Computed values

Compound	System	Functional	Remark	Result
GeH(C2H4)⁺ formation from gas-phase GeH2(C2H4) (e⁻ + GeH2(C2H4) → GeH(C2H4)⁺ + H + 2e⁻)	-	CCSD(T)//ωB97X-D3(BJ)	not checked against measurements	0 K thermochemical threshold energy 9.84 eV
the reaction SiCl2F2* → SiCl2F* + F* on Si-terminated PtSi(011) (axes b < a < c)	-	harmonic transition-state theory on optB88-vdW//rev-vdW-DF2	the same calculation in rev-vdW-DF2 missed its lab check on barriers	decadic logarithm of the forward rate coefficient in s⁻¹ at 200 °C 3.5; decadic logarithm of the forward rate coefficient in s⁻¹ at 300 °C 5.1; decadic logarithm of the forward rate coefficient in s⁻¹ at 400 °C 6.1; lg(k_rev/s⁻¹) at 300 °C, site-normalised, unit coverages -4.7; log10 of the reactive uptake coefficient per gas-surface collision at T = 300 °C -7.6
Si_ad on Pd-terminated Pd2Si(10-11) (Fe2P prototype)	unreconstructed, termination with the lowest surface energy	r2SCAN meta-GGA	not checked against measurements; the crystal distorts easily, so it may depend on the cell; the path runs obliquely to this direction	modulus of the imaginary normal-mode frequency at the saddle-point configuration, jump along [010] 1.3 THz
zero-bias (short-circuit) FE-HfO2(001) (Pca2_1) capacitor with two NiO2-terminated LaNiO3(001) contacts	8 cation planes thick, cubic perovskite LaNiO3 strained to fit the film, abrupt single-domain model, polarization counted from cubic fluorite, at the interface that the polarization points toward	r²SCAN+rVV10	not checked against measurements; the electrode is strained by up to 6.6%; an electrode reconstructed	area-normalised count of contacts from film hafnium to electrode nickel 22.9 per nm²; d_min(Hf_film–Ni_electrode) 2.89 angstrom; mean contact distance between the film's hafnium and the electrode's nickel atoms 3.08 angstrom; area-normalised count of contacts from film hafnium to electrode lanthanum 7.6 per nm²; d_min(Hf_film–La_electrode) 4.11 angstrom; mean contact distance between the film's hafnium and the electrode's lanthanum atoms 4.12 angstrom
gaseous SnMe(NMe2)	name: (dimethylamido)(methyl)tin	ωB97M-V//ωB97X-D3(BJ)	-	Sn(5p) character of the hole left by vertical ionisation 40 %; Sn(5s) character of the hole left by vertical ionisation 24 %; C(2p) character of the hole left by vertical ionisation 24 %; RMS radius of the orbital vacated by vertical ionization 1.9 angstrom
clean 2×1 reconstruction of Si(001), using a four-dimer slab cell	neutral Sn atom on Si's site, surface cell area 1.18 nm²	r²SCAN+rVV10	this method missed its lab check	energy of the atom in the sixth layer relative to the ninth layer -0.02 eV
zinc oxide (ZnO)	vacancy–Ga defect pair (Va(Zn)–Ga(Zn)), charge +1, spin 1, about Cs symmetry, nucleus: O with 3 Zn at 2.00 to 2.01 Å, with the most spin, mean of 2 alike	HSE06 hybrid DFT	-	¹⁷O isotropic hyperfine coupling constant -27.1 MHz; ¹⁷O dipolar hyperfine coupling T (A∥ = a_iso + 2T) -63.1 MHz; ¹⁷O quadrupole coupling constant -13.4 MHz; nuclear quadrupole coupling asymmetry η 0.01; integrated spin magnetization in the atom's Voronoi volume 0.864 electrons; s-projected spin magnetization within the atom's PAW sphere 0.013 electrons
wurtzite GaN doped with 33.3% Yb on the cation sites	relaxed lattice parameters and positions (zero stress), one Ga32Yb16N48 SQS, no configurational averaging	HSE06 hybrid DFT	not checked against measurements	stiffened longitudinal acoustic velocity along c 5.74 km s⁻¹
gas-phase dissociation Si(OtBu) → Si + OtBu	-	r²SCAN-D4//ωB97X-D3(BJ)	not checked against measurements	bond dissociation energy at 0 K 4.46 eV
the gas-phase dissociation SiH3(SH)⁻ → SiH2(SH)⁻ + H	-	ωB97M-V//ωB97X-D3(BJ)	not checked against measurements; the ion is at best metastable	E_diss at 0 K 1.50 eV
vitreous TiO2	reaction Ti-O + NH3 → Ti-NH2 + H-O of one molecule with one Ti-O bond, one site picked for a low-lying product, d(Ti–O) = 1.79 Å, ∠Ti–O–Ti = 138°, attacked Ti bound to 5 O, leaving O to 2 Ti	r²SCAN+rVV10	a learned potential made the glass; other bonds change too	zero-point energy correction to the pre-reaction complex energy (relative to the free gas and the empty glass) 0.14 eV
aluminum nitride (AlN)	Si interstitial, q = +2, defect density 1×10²⁰ cm⁻³, without phonon-carrier scattering, orientational average	HSE06 (partly with r²SCAN force constants) + T-matrix and Boltzmann transport	the same calculation in r2SCAN missed its lab check on dopants that give free carriers; the defect's scattering is probably a little low; rough, as a distortion around the defect is nearly unstable	κ_L (300 K, massless defect, IFC perturbation only) 116 W/m·K